Simulation summary

We ran MACE-MPA-0 (machine-learned potential) on Zn3PAs (space group Pmm2) and found that its arithmetic mean of the Voigt and Reuss shear moduli is 21.67 GPa and its Young's modulus E in the Hill approximation is 58.50 GPa.

When titanium dioxide(B) (space group C2/m, monoclinic) (pressure: 2 GPa) is calculated with DFT (PBE), the distance from oxygen to the furthest atom in its first coordination sphere is 2.148 Å and the volume change is -1.087 %.

We ran DFT (PBEsol) on ScAlSb2 (space group P4/mmm, tetragonal) and found that its softest optical mode frequency at q = 0 (negative if unstable) is -76.46 1/cm.

When TiWN (space group P31m, trigonal) (-2.4% (0001) biaxial strain) is calculated with PET-MAD-S 1.6 (machine-learned potential), the volume is 11.8 Å³/atom.

When MgZn3O4 (space group I-42m) is calculated with DFT (PBEsol) (remark: without LO-TO splitting), the highest phonon wavenumber at q = 0 (without LO–TO splitting) is 540 1/cm.

When Hf6CoNi3Si6 (space group Cm, monoclinic) is calculated with DFT (PBEsol), the density of states N(E) averaged over approximately EF ± 0.4 eV is 0.531 states/eV per atom.

Experimentally, unstrained SiC (2H, P63mc) has a band gap of 3.2 eV. We ran HSE06@PBE on 2H-silicon carbide (under uniaxial strain of -2.25% in the [11-20] direction, other dimensions fixed) and found that its computed band gap Eg is 2.96 eV.

We ran DFT-LDA on PbGa5P4 (space group R3m, rhombohedral) and found that its formation enthalpy is -0.24 eV/atom.

When fluorite-type platinum dialuminide (space group Fm-3m, cubic) is calculated with DFT (PBEsol), the bulk modulus is 140 GPa.

When Ti2Cr2AlN3 (space group P63mc, hexagonal) (-4.5% (0001) biaxial strain) is calculated with DFT (PBE), the density of states N(E) averaged over approximately EF ± 0.4 eV is 0.601 states/eV per atom, the ΔE vs. the undeformed cell is 60.70 meV/atom and the avg. in-plane stress (+ = tension) is -20.05 GPa.

We ran mBJ on ordered In0.5Ga1.5O3 (space group R3, rhombohedral) and found that its me* is 0.29 m_e.

We ran DFT (PBE) on cubic perovskite cesium strontium fluoride (remark: without LO-TO splitting) and found that its highest phonon wavenumber at q = 0 (without LO–TO splitting) is 323 1/cm.

When Zr2CN (space group R-3m, rhombohedral) (under biaxial strain of +3% in the (0001) plane, other dimensions fixed) is calculated with r2SCAN meta-GGA, the avg. NN distance rNN is 2.369 Å, the d_min(Zr–first shell) is 2.364 Å and the distance from zirconium to the furthest atom in its first coordination sphere is 2.382 Å.

When AlPAs2 (space group P-3m1, trigonal) is calculated with DFT (PBEsol) (remark: doubtful: it includes the strain energy of another functional's geometry), the formation enthalpy is 0.02 eV/atom.

We ran DFT (PBEsol) on PbVCSn (space group P3m1, trigonal) and found that its mass per unit volume is 8.025 g/cm3, its avg. NN distance rNN is 2.212 Å, its a-axis lattice constant is 3.446 Å, its lattice parameter c is 7.826 Å and its ⟨d⟩ from the Pb site to its 4 NNs is 2.939 Å.

Measurements on unstrained La2O3 (P-3m1) find a band gap of 6.0 eV (indirect, approximate). We ran DFT (PBE) on hexagonal La2O3 (space group P-3m1) (+3% biaxial strain in the (0001) plane) and found that its computed band gap Eg is 3.57 eV.